Simulation summary

Within DFT (r2SCAN), a neutral B vacancy in perovskite-type ScRh$_{3}$B (35-atom simulation cell) is found to have a DOS within ~0.4 eV of E$_{F}$ of 0.623 states/eV per atom.

Within DFT (r2SCAN), Ti$_{2}$In in P6$_{3}$/mmc is found to have a DOS within ~0.4 eV of E$_{F}$ of 1.137 states/eV per atom.